First-principles data

Within r²SCAN, hydrogen impurity at the CSL Σ3 (112)[1-10] symmetric tilt boundary in face-centred cubic copper (0.63 nm² per solute atom) (remark: this method missed its lab check) is found to have a ΔE_seg for the lowest-energy segregation site, bulk Cu interstitial reference (negative = attractive) of -0.07 eV.